Calculated properties

Calculations on WGeSi(110) surface [I4mm] (film 9.3 angstroms in thickness) with r2SCAN yield an electron work function of 4.38 eV.

Calculations on WIrO$_{4}$(010) surface [Cmmm] (film 10.1 angstroms in thickness) with WC yield an electron work function of 5.00 eV.

With WC, we obtain for a two-dimensional (2D) nanosheet of ordered GeS$_{1.25}$Se$_{0.75}$ (remark: doubtful) an electron work function of 5.67 eV.

With AM05, we obtain for PbGe(110) surface [F$\bar{4}$3m] (film 9.1 angstroms in thickness) an electron work function of 4.15 eV.

Calculations on C49 HfGe$_{2}$(001) surface (film 5.6 angstroms in thickness) with PBE yield an electron work function of 4.05 eV.

Calculations on Pt2Mo-type VNi$_{2}$(001) surface [Immm] (film 11.3 angstroms in thickness) with optB86b-vdW yield an electron work function of 5.09 eV.

Calculations on Pt$_{3}$Au$_{2}$Cu(100) surface [C2/m] (film 17.0 angstroms in thickness) with PBEsol yield an electron work function of 5.39 eV.

Calculations on the (10-10) surface of CoCu [P-3m1] (6.5 Å film) with RPBE yield an electron work function of 4.42 eV.

With PBE, we obtain for Bi substituting for Te (next to 3 In and 3 Sb) in a sheet of InSbTe3 (1 in 12) an electron work function of 4.97 eV.

Calculations on B20 CoSi(001) surface (film 11.0 angstroms in thickness) with RPBE yield an electron work function of 4.40 eV. Experimentally, CoSi (P213) has a work function of 4.87 eV (polycrystal).

With PBEsol, we obtain for PtPdSi$_{2}$(100) surface [Pmn2$_{1}$] (film 5.3 angstroms in thickness) an electron work function of 4.76 eV.

Calculations on the (110) surface of RuFeCoSi [F-43m] (6.0 Å film) with LDA yield an electron work function of 5.08 eV.

Calculations on TaMn$_{2}$ Laves phase(10$\bar{1}$0) surface (film 8.2 angstroms in thickness) with PBEsol (remark: doubtful) yield an electron work function of 4.38 eV.

Calculations on FeNi$_{2}$(001) surface [P2/m] (film 6.0 angstroms in thickness) with r2SCAN yield an electron work function of 5.07 eV.

Calculations on the (100) surface of NiCuAl [Imm2] (6.9 Å film) with PBEsol yield an electron work function of 4.41 eV.

Calculations on Hf$_{2}$CN(10$\bar{1}$0) surface [R$\bar{3}$m] (film 5.5 angstroms in thickness) with PBEsol yield an electron work function of 4.20 eV.

With PBE, we obtain for the (110) surface of CSi4 [C2/m] (7.1 Å film) an electron work function of 4.53 eV.

Calculations on LaRu$_{2}$P$_{2}$(101) surface [I4/mmm] (film 11.4 angstroms in thickness) with r2SCAN yield an electron work function of 4.61 eV.

Calculations on NiAs-type SnCu(10$\bar{1}$0) surface (film 7.1 angstroms in thickness) with LDA yield an electron work function of 4.43 eV.

Calculations on NbMo(110) surface [Pm$\bar{3}$m] (film 13.7 angstroms in thickness) with PBE yield an electron work function of 4.48 eV.

With LDA, we obtain for NiZnSe$_{2}$(11$\bar{2}$0) surface [R$\bar{3}$m] (film 5.4 angstroms in thickness) an electron work function of 5.02 eV.

With PBE, we obtain for Al$_{2}$NP(10$\bar{1}$0) surface [R$\bar{3}$m] (film 4.6 angstroms in thickness) an electron work function of 4.86 eV.

With r2SCAN, we obtain for TiCd(100) surface [P4/nmm] (film 4.3 angstroms in thickness) an electron work function of 3.81 eV.

Calculations on alpha′-Ag$_{3}$In(111) surface (film 9.6 angstroms in thickness) with PBEsol yield an electron work function of 4.57 eV.

With HSEsol, we obtain for a (001)-oriented slab of ThGe$_{2}$ (about 10 Å thick, with scandium in place of the outermost thorium) (remark: doubtful: this k-mesh is coarse for a metal) an electron work function of 3.96 eV.

Calculations on a two-dimensional (2D) nanosheet of ordered W$_{0.5}$Mo$_{0.5}$Te$_{2}$ [Pm] (layer count 1) with PBE yield an electron work function of 4.41 eV.

Calculations on TiVO$_{4}$(100) surface [Cmmm] (film 6.5 angstroms in thickness) with AM05 yield an electron work function of 5.40 eV.

With PBEsol, we obtain for a (0001) film of Ni (about 10 Å thick) an electron work function of 5.23 eV.

With r2SCAN, we obtain for B2 AgY(110) surface (film 15.2 angstroms in thickness) an electron work function of 3.37 eV.

Calculations on bcc Nb(111) surface (film 6.6 angstroms in thickness) with PBEsol yield an electron work function of 3.69 eV. In experiments on it, the work function is 4.36 eV (bcc, single crystal, (111) face).

Calculations on the (010) surface of YTaSi2 [Pmc21] (5.3 Å film) with r2SCAN yield an electron work function of 3.41 eV.

With PBE, we obtain for Ni$_{2}$Ge(11$\bar{2}$0) surface [P6$_{3}$/mmc] (film 4.0 angstroms in thickness) an electron work function of 4.74 eV.